DFT results

PET-OMat-S (machine-learned potential) run on monoclinic YInScAlN4 (Cm) (remark: doubtful: the cell and its end members may not have kept one structure) finished: formation energy referenced to the Cm phases of In2ScAlN4 and Y2ScAlN4 = 30.86 meV atom⁻¹